{"compound": "monoclinic FeSeBr7", "space_group": "Pc", "method": "r2SCAN+U+rVV10", "mean Bader charge (Fe) [e]": 1.41, "mean Bader charge (Se) [e]": 0.80, "mean Bader charge (Br) [e]": -0.32}